| crystal | symmetry | case | method | remark | hole effective mass (harmonic mean over directions) [mₑ] |
|---|---|---|---|---|---|
| Li$_2$GeI$_4$ | I4/mmm | - | rev-vdW-DF2 | - | 0.798 |
| NbVO$_5$ | Cc | +3% axial strain in the [010] direction | LAK | - | 2.290 |
| C10H6F6N2O2 | P-1 | - | r²SCAN+D3(BJ) | doubtful | 5.845 |
| InSiO$_3$ | P-31m | - | LAK | - | 1.084 |